Calculated properties

[DFT (PBEsol)] bare W(110) surface, band of the antisymmetric Mo-F stretch of F bonded to Mo and W (mixed with the W-F stretch of F bonded to Mo and W; 2 modes per cell) at the reacting site after the step MoF6 → MoF5* + F*, lateral cell size 1.1 nm² (remark: the product may have lower forms): mean length of the stretching bonds = 2.025 Å
[rev-vdW-DF2] Si3N4 (amorphous, surface NH2: 4.3 nm⁻², surface NH: 4.3 nm⁻²), band of the antisymmetric N-H stretch of weakly hydrogen-bonded NH2 bonded to Si (one mode per cell) at the reacting site after the step N-H* + Hf(NMe2)4 → N-Hf(NMe2)3* + HNMe2, lateral cell size 1.2 nm² (remark: one small patch, and a learned potential made the glass; the product may have lower forms): mean length of the stretching bonds = 1.023 Å
[r2SCAN+rVV10] Ru(0001), with a quarter layer of O in hcp hollows (2×2), band of the antisymmetric N-C stretch of CH3 bonded to N (mixed with the rock of CH3 bonded to N; the higher in wavenumber of 2 such; 2 modes per cell) at the reacting site after the step Hf(NMe2)4 → Hf(NMe2)3* + NMe2*, 1.0 nm² cell (remark: the product may have lower forms): mean length of the stretching bonds = 1.450 Å, Cartesian force constant between the bond's two atoms (along the bond) = 19.7 eV/Å², share of the named motion in the band = 73 %
[rev-vdW-DF2] α-cristobalite SiO2(101) with 4.9 single silanols per nm², band of the Si-O stretch of OH bonded to Si (mixed with the bend of OH bonded to Si; motion of the slab's own bonds; 6 modes per cell) at the reacting site before the step Ru(chd)(CO)3 → Ru(chd)(CO)2* + CO (chd = 1,3-cyclohexadiene), 1.6 nm² cell: mean length of the stretching bonds = 1.645 Å
[DFT (PBEsol)] bare Mo(110) surface, band of the C-H stretch of CH3 bonded to In and Mo (the lower in wavenumber of 2 such; one mode per cell) at the reacting site after the step InMe3 → InMe2* + Me*, lateral cell size 1.1 nm² (remark: the product may have lower forms): mean length of the stretching bonds = 1.165 Å
[DFT (PBEsol)] (001) facet of monoclinic HfO2 hydroxylated to 7.6 bridging OH sites per nm², band of the O-H stretch of hydrogen-bonded OH bonded to two Hf (the higher in wavenumber of 2 such; one mode per cell) at the reacting site before the step O-H* + O-HfCl3* → (O)2HfCl2* + HCl (earlier: HfCl4 binds at O-H and loses Cl as HCl; one surface proton had also moved), lateral cell size 1.1 nm²: mean length of the stretching bonds = 0.989 Å
[DFT (PBEsol)] OH/H-terminated Si(100)-(2×1) (one of each per dimer, all OH on the same side of the dimer row), band of the Si-O stretch of OH bonded to Si (mixed with the bend of OH bonded to Si; one mode per cell) at the reacting site after the step O-H* + HfCl4 → O-HfCl3* + HCl, lateral cell size 1.2 nm² (remark: the product may have lower forms): mean length of the stretching bonds = 1.678 Å
[r2SCAN+rVV10] Si0.5Ge0.5(100) with OH on the Si atom and H on the Ge atom of every dimer, alternating sides along the row, band of the Ge-H stretch of GeH bonded to Ge and two Si (one mode per cell) at the reacting site before the step O-H* + SiMe3(NMe2) → O-SiMe3* + HNMe2, lateral cell size 1.2 nm² (remark: one random arrangement of the alloy): mean length of the stretching bonds = 1.545 Å, Cartesian force constant between the bond's two atoms (along the bond) = 14.6 eV/Å²